DFT results

GaAl3P4 (P-43m), cerium incorporated on the gallium sublattice (Ce_Ga), chemically ordered alloy by DD-RSH-CAM -> shortest Ce–P bond length, q = +1 2.62 Å, off-centre displacement of the Ce atom at charge +1 0.06 Å, shortest Ce–P bond length, q = 0 2.73 Å, off-centre displacement of the Ce atom at charge 0 0.07 Å